According to r²SCAN+U, SrLa$_{3}$Mn$_{4}$O$_{12}$ [Im$\bar{3}$m] has a cell volume per atom of 11.7 A^3/atom.